Computed values

According to revTPSS, Sc₆Ga₂N in No. 225 has a density of states within about 0.2 eV of the Fermi level of 0.888 states/eV per atom.
According to PBEsol, Sc₇BiO₄Se₈ in No. 107 has a formation energy of -2.02 eV per atom.
According to HSE06+D3, IrSi₄O₁₀ in No. 130 (remark: doubtful: two programs disagree under rVV10) has a largest spin moment on one atom of 1.936 μB.
At the vdW-DF-C09 level, In4C3 in R-3m shows a density of states within about 0.2 eV of the Fermi level of 0.055 states/eV per atom.
At the HSE06 level, K3RhClF5 in Cm shows a formation energy of -2.36 eV per atom.
According to PBEsol, IrNi₃Ge₂Si₂ in No. 38 has a volume of 12.7 Å³ per atom.
At the rVV10 level, C₆HBr₂N₃O₆ in No. 5 (at 4.5 GPa) shows a lowest optical phonon at the zone centre (negative if imaginary) of 51.69 cm⁻¹.
According to MACE-MPA-0 (machine-learned potential), PbCa₂CuSi₂O₈ in No. 164 has a volume of 12.6 Å³ per atom.
At the HSE06 level, MnPd₂PtNi₄ in No. 123 shows a net magnetic moment of 1.03 μB per atom.
At the EAM (force field) level, Co₂Cu₅Al in No. 166 (+1.5% uniaxial strain along [0001], other dimensions held) shows an energy relative to the unstrained cell of 1.727 meV/atom and a uniaxial stress, positive in tension of 2.984 GPa.
At the SOGGA11 level, Zr4NiPd3Sb4 in Fmm2 shows a density of states within about 0.4 eV of the Fermi level of 0.779 states/eV per atom.
According to r2SCAN, L12 PtCu₃ (+2% biaxial strain in the (110) plane) has a density of 12.52 g/cm³, a mean distance to the nearest neighbour of 2.560 Å, a shortest distance from Pt to its first shell of neighbours of 2.560 Å, a longest distance from Pt to its first shell of neighbours of 2.658 Å and a strain normal to the (110) plane of -1.738 %.